Simulation summary

Formula; Case; Theory; Ni-N distance in the transition state (breaking bond) [Å]; Magnitude of the transition state's imaginary frequency (rigid slab) [cm-1]; Net Bader charge on the adsorbate in the transition state [e]; Zero-point correction to the forward barrier [eV]
reaction Ni(CH3NC(CH3)NCH2)(Me-amd)* → Ni(Me-amd)* + CH3NC(CH3)NCH2* on Ni-terminated δ-Ni2Si(100) (axes b < a < c); Me-amd: N,N'-dimethylacetamidinate; rev-vdW-DF2; 2.52; 65; -0.59; -0.02
dissociation of adsorbed NiO(Me-amd) into adsorbed NiO and adsorbed Me-amd on Ni(111); Me-amd: N,N'-dimethylacetamidinate; rev-vdW-DF2; 2.79; 91; -1.00; 0.00